Formula; Space group; Functional; Fraction of hole scattering due to polar phonons in the pure crystal at 300 K [%]; AMSET p-type PF_best/PF_worst at 300 K and the optimal doping for the best axis; AMSET best-axis power factor S²σ at optimal hole doping at 300 K [μW/(cm K²)]; AMSET-predicted p-type electrical conductivity at a carrier density of 10¹⁹ cm⁻³ and T = 300 K [S/cm]; Hole drift mobility μ computed using AMSET at a carrier density of 10¹⁹ cm⁻³ and 300 K [cm2/V·s]
aluminium monotelluride; P63/mmc; AMSET without the carriers' screening of phonons (r2SCAN's bands fitted to HSE06's, with spin-orbit coupling); 77; 4.4; 11.0; 127; 79
stannite CdCu2SiTe4; -; AMSET without the carriers' screening of phonons (r2SCAN's bands fitted to HSE06's, with spin-orbit coupling); 93; 1.0; 14.7; 188; 118